RPBE//rev-vdW-DF2 predicts that splitting of RhCl(CO)2* into RhCl(CO)* and CO* on the (211) face of rhodium with preadsorbed hydrogen at 11.2 × 10¹⁴ cm⁻² (supercell area of 1.07 nm²) (remark: the barrier may be too high, as the path starts above the reactants' lowest state) has an activation energy from the adsorbed reactant of 0.33 eV and a change in apparent activation energy relative to the clean surface, both measured from the gas phase of 0.98 eV.
HISS predicts that hydrogen interstitial in a-Ga2O3 (simulation cell of 180 atoms, sample ID 3, Fermi level at the conduction band bottom, energies vs. ½H2) (remark: a learned potential made the glass; not checked against measurements) has a formation energy of the energetically most favourable site, charge +1 of -0.02 eV.
r2SCAN on HSE06 geometries predicts that Zn incorporated on the Ga sublattice neighboring a Ga-on-As antisite defect in As1 Ga1 (charge 0, spin 1/2, about Cs symmetry, nucleus: As with 4 Ga at 2.45 to 2.46 Å, 4.02 Å from the atom with the most spin, mean of 2 alike) (remark: probably depends on the cell's size) has a spin density integrated over the atom's Voronoi cell of 0.060 electrons.
DFT-HSE06 predicts that interstitial O near the interface of Al2SiO5 on GaN(0001) (4.6 Å into the amorphous Al2SiO5 from interface 2, the N face, (000-1), of GaN against Al2SiO5, bonded to 2 Al + 1 O at charge 0, bonded to 2 Al at charge -2) (remark: one site in one model; includes a wider rearrangement of the stack; the defect moves or rebonds away from this site; its depth differs with its charge; this method missed its lab check) has a (0/-2) charge transition level above the VBM of GaN of 1.23 eV, an E_CBM(GaN) − ε(0/-2) of 1.98 eV, a 0/-2 trap level above the valence band edge of amorphous Al2SiO5 of 2.11 eV and an E_C − E_t (0/-2, a-Al2SiO5) of 3.60 eV.
PBEsol on r2SCAN geometries predicts that the N PKA in B1 N1 (hexagonal BN structure, atom with 3 B neighbours, 192 atoms at 0 K, lattice from r2SCAN+rVV10, recoil direction [0 -1 1 0.32] (63° from a bond), passing 1.2 Å from the B atom 2.6 Å along the path, one run with a 24.8 eV recoil) (remark: not checked against measurements) has a trajectory's peak potential energy above that of the defect-free crystal of 18.89 eV.
RPBE ΔSCF on r2SCAN+rVV10 geometries gives a Cl atom (bonded to Mo, and to Pt of the surface; Cl-Mo 2.37 Å, Cl-surface Pt 2.53 Å) of intact adsorbed MoO2Cl2 on bare Pt(111) slab (adsorption density 0.94 nm⁻²) (remark: its lab check passed, but had no case like this; partly dissociated, with a bond stretched by over 18%) a Cl 2p3/2 core-level binding energy (CLBE, Fermi-level reference, aligned to one measured peak) of 198.21 eV.
PBE0-D3(BJ) on r2SCAN+rVV10 geometries predicts that the reaction Si-O + NH3 → Si-NH2 + H-O of one molecule with one Si-O bond in a-CaMgSi2O6 (one representative site: d(Si–O) = 1.68 Å, attacked Si neighbors 4 O, leaving O neighbors 2 Si + 1 Ca, ∠Si–O–X = 89°, 124° from this bond) (remark: a learned potential made the glass; the highest of 2 saddles) has a computed E_LUMO − E_HOMO at Γ for the TS cell of 6.51 eV.
LAK on r2SCAN geometries predicts that an O vacancy with one H 3.3 Å away (charge 0; as H on metal; the missing O was bonded to 1 In, 1 Ga and 1 Zn; the metals nearest to the vacant site are In at 1.7 Å, Zn at 2.1 Å, In at 2.2 Å, Ga at 3.4 Å and In at 3.5 Å) in non-crystalline In–Ga–Zn oxide with [In]:[Ga]:[Zn] = 2:1:2 (remark: not checked against measurements; a learned potential made the glass; this form is never the stable one in HSE06) has a standard deviation of the complete electron paramagnetic resonance line shape from hyperfine coupling to indium, gallium and hydrogen nuclei of 435.6 mT, a root-mean-square width of the entire electron spin resonance spectrum arising from indium, gallium and hydrogen hyperfine interactions (neglecting the nucleus that broadens it most) of 27.0 mT and a spin participation ratio (as a fraction of a cell of about 160 atoms) of 0.042.
HSE06 (relaxed in HSE06) predicts that an interstitial O2 molecule in amorphous In-Zn oxide (In:Zn = 1:1) (at a site beside a void where it rests at charge 0 as a triplet O2 molecule, with O bonded to Zn at 2.30 Å, In at 2.46 Å, and O bonded to Zn at 2.47 Å, Fermi level at the conduction band minimum, against O2 gas) (remark: a learned potential made the glass; not checked against measurements, and a related check on crystals missed; without dispersion; one site in one model) has an E_f (q = -1) of 1.29 eV.
optB88-vdW on rev-vdW-DF2 geometries predicts that an ordered monolayer of the alcohol C10H5F17O (R-OH → RO* + ½ H2, R = 1H,1H,2H,2H-perfluorodecyl) on bare Co(0001) (remark: this kind of calculation missed its lab check) has an energetically most favorable coverage on a per-molecule basis (out of 2.72, 3.17 and 3.81) of 3.17 molecules/nm².
DFT-HSE06 predicts that W incorporated on the La sublattice in rhombohedral LaAlO3 (remark: spin-orbit coupling matters here, and is left out; less sure for a partly filled d or f shell; r2SCAN misplaces the host's 4f levels; a charge may not be stable; the host's gap may be too narrow) has a (−/2−) defect level above the top of the valence band of 5.28 eV and a (−/2−) defect level below the bottom of the conduction band of 0.20 eV.
B2GP-PLYP-D3(BJ)//ωB97X-D3(BJ) gives the gas-phase ion-pair formation e⁻ + La(iPr-fmd)3 → La(iPr-fmd)2⁺ + iPr-fmd⁻ + e⁻ (iPr-fmd: N,N'-diisopropylformamidinato) (remark: not checked against measurements) a thermodynamic energy threshold E_thr at 0 K of 7.15 eV.